Simulation summary

C13H11Br2N2Sb (Cm), at 8 GPa; r2SCAN meta-GGA; softest optical mode frequency at q = 0 (negative if unstable) 76.13 cm⁻¹; ⟨ε∞⟩ 4.640; long-wavelength refractive index n∞ averaged over polarisation directions 2.154
A15 Nb3Au, -3.6% equibiaxial strain in (001); r2SCAN meta-GGA; ρ_calc 11.69 g cm⁻³; mean nearest-neighbour distance 2.606 angstrom; minimum first-shell distance around Au 2.821 angstrom; maximum first-shell Au–neighbour separation r_max 2.946 angstrom; lattice strain perpendicular to the (001) planes 2.631 %
KAlSiO4 (I-4), -1.5% biaxial strain in the (001) plane, other dimensions held; mBEEF; CBM effective mass 0.53 m0
NpGa3 (P4/mmm); r2SCAN meta-GGA (remark: not the ground state); calculated electronic band gap 0.00 eV